NiSn(BO3)2 (R-3), pair: Ni Sn
functional: a learned potential
height of the lowest other order in the smallest cells, or in any if it lies clearly below the crystal, by a learned potential, in cells that it relaxed and DFT didn't: 30 meV per atom